First-principles data

| formula | system | theory | Wiberg bond index between Mn and the ring N of the ligand | smallest WBI between Mn and a coordinated water molecule | greatest Mn–Ow Wiberg index among the water ligands |
|---|---|---|---|---|---|
| aqueous [Mn(C6H5N3)(H2O)5]²⁺ | octahedral, sextet, ligand bound by 1 ring N, protonated at ring N; ligand, in any protonation state: benzotriazole | ωB97M-V/SMD//B3LYP-D4 with no outer waters | 0.19 | 0.14 | 0.15 |